{"compound": "tetragonal In6Ir", "space_group": "P4/mmm, no. 123", "system": "Cd_In (site 1 of 3), 1/24 substitution", "method": "SCAN+rVV10", "density of states within about 0.4 eV of the Fermi energy [states/eV per atom]": 0.401}
{"compound": "A15 V3Ge", "space_group": "Pm-3n, no. 223", "system": "Sn_Ge, 1/8 substitution", "method": "r2SCAN+SOC", "density of states within about 0.4 eV of the Fermi energy [states/eV per atom]": 1.158}
{"compound": "cubic SnRh6Sb", "space_group": "Fm-3m, no. 225", "method": "WC", "density of states within about 0.4 eV of the Fermi energy [states/eV per atom]": 1.011}
{"compound": "monoclinic Ti2Mo2HfS5Se5", "space_group": "Cm, no. 8", "method": "r2SCAN+rVV10", "density of states within about 0.4 eV of the Fermi energy [states/eV per atom]": 0.379, "spin polarisation near the Fermi level [%]": 33.54, "largest local spin magnetic moment μ_spin [μ_B]": 1.190}
{"compound": "LaMo2Si2C", "space_group": "P4/mmm", "system": "Al substituting for Si, 1 in 8", "method": "DFT-HSE06", "density of states within about 0.4 eV of the Fermi energy [states/eV per atom]": 0.343}
{"compound": "Ta7VC8", "space_group": "P-1", "system": "neutral C vacancy (site 1 of 4), 32-atom cell", "method": "DFT-PBEsol", "density of states within about 0.4 eV of the Fermi energy [states/eV per atom]": 0.366}
{"compound": "trigonal IrZr6Sb2", "space_group": "P31m, no. 157", "system": "neutral V_Sb, 27 atoms/cell", "method": "DFT-PBEsol", "density of states within about 0.4 eV of the Fermi energy [states/eV per atom]": 0.946}
{"compound": "rhombohedral La4O", "space_group": "R-3m, no. 166", "system": "Ba_La (12-fold site), 1/28 substitution", "method": "DFT-HSE06", "density of states within about 0.4 eV of the Fermi energy [states/eV per atom]": 0.911}
{"compound": "InZr2N MAX phase", "system": "Bi_In, 1/8 substitution", "method": "SG4", "density of states within about 0.4 eV of the Fermi energy [states/eV per atom]": 0.425}
{"compound": "tetragonal Bi8Rh3Y4", "space_group": "P-4m2, no. 115", "system": "neutral Rh_Bi (site 3 of 4), 30 atoms/cell", "method": "optB88-vdW", "density of states within about 0.4 eV of the Fermi energy [states/eV per atom]": 0.742}
{"compound": "tetragonal Pd14MnNb", "space_group": "P4/mmm, no. 123", "method": "DFT-PBEsol", "density of states within about 0.4 eV of the Fermi energy [states/eV per atom]": 1.046, "spin polarisation near the Fermi level [%]": 0.75, "largest local spin magnetic moment μ_spin [μ_B]": 3.850}
{"compound": "trigonal ordered Ta1.5Nb0.5VC3", "space_group": "P3m1, no. 156", "system": "W_V (site 2 of 2), 1/8 substitution", "method": "mBEEF", "remark": "doubtful: the cells may differ in a second way, such as a distortion that only some of them made, so their differences needn't come from the stated change", "density of states within about 0.4 eV of the Fermi energy [states/eV per atom]": 0.375}
{"compound": "orthorhombic Ta2CN", "space_group": "Cmc21, no. 36", "system": "S_N, 1/8 substitution", "method": "rev-vdW-DF2", "density of states within about 0.4 eV of the Fermi energy [states/eV per atom]": 0.486}
{"compound": "tetragonal ordered BaIn3.5Al0.5", "space_group": "P-4m2, no. 115", "system": "neutral H_i, 40 atoms/cell", "method": "DFT-r2SCAN", "density of states within about 0.4 eV of the Fermi energy [states/eV per atom]": 0.256}
{"compound": "orthorhombic CoFeB2", "space_group": "Amm2, no. 38", "method": "DFT-PBEsol", "density of states within about 0.4 eV of the Fermi energy [states/eV per atom]": 0.755, "spin polarisation near the Fermi level [%]": -16.31, "largest local spin magnetic moment μ_spin [μ_B]": 0.800}
{"compound": "BaRh2Sb", "space_group": "R-3m", "system": "Pb substituting for Sb, 1 in 8", "method": "HSEsol", "density of states within about 0.4 eV of the Fermi energy [states/eV per atom]": 0.256}